Calculated properties

* monoclinic barium bromate (Ba(BrO3)2) [C2/c, no. 15]: r²SCAN magnitude of C_Q(Br) 343 MHz, highest pure quadrupole resonance frequency of bromine 172 MHz
* cubic InZnIr2 [Fm-3m, no. 225]: r²SCAN CIE 1976 lightness 75, CIELAB a* -3, CIELAB b* 2, chroma (C*_ab) 3
* tetragonal Al2Pd3Ti [P4/mmm, no. 123]: r²SCAN bulk modulus B 166 GPa
* CaPd2Al2 [I4/mmm]: r²SCAN Pd 4d orbital occupancy per atom 9.4, occupied Pd 4d band centre relative to E_F -3.76 eV, Al 3p orbital occupancy per atom 2.2, occupied Al 3p band centre relative to E_F -3.39 eV
* monoclinic silver fluosilicate (Ag2SiF6) [C2/m, no. 12]: r2SCAN shifted to the HSE06 gap static refractive index n(0) 1.54, high-frequency relative permittivity 2.36, optical constant n at 589 nm 1.55, long-wavelength Δn 0.018, birefringence (λ = 589 nm) 0.020, Abbe number 71
* tetragonal In2Pd4Ba [I4/mcm, no. 140]: r²SCAN mean atomic volume 20.9 Å³ per atom
* orthorhombic NiWO9P2 [Pnma, no. 62]: r2SCAN+U ⟨q_Bader⟩(Ni) 1.44 e, ⟨q_Bader⟩(W) 3.25 e, ⟨q_Bader⟩(P) 3.88 e, ⟨q_Bader⟩(O) -1.38 e
* monoclinic IrSe2F [C2/m, no. 12]: r²SCAN Ir 5d orbital occupancy per atom 7.5, VBM-referenced center of mass of the occupied Ir 5d partial DOS -2.89 eV, Se 4p orbital occupancy per atom 3.9, VBM-referenced center of mass of the occupied Se 4p partial DOS -3.86 eV, F 2p orbital occupancy per atom 5.6, VBM-referenced center of mass of the occupied F 2p partial DOS -5.55 eV
* monoclinic InTlRb2O4 [P2/m, no. 10]: r²SCAN E(VB) − E(VB−1) 0.00 eV
* monoclinic CuCoS2O8 [P21/c, no. 14]: r2SCAN+U mean atomic volume 11.5 Å³ per atom
* orthorhombic TcUCr2O8 [Cmmm, no. 65]: r2SCAN+U ΔH_f -2.45 eV per atom
* orthorhombic cobalt disilicide (CoSi2) [Cmce, no. 64]: r²SCAN avg. Bader vol. (Co) 12.4 Å^3, avg. Bader vol. (Si) 12.1 Å^3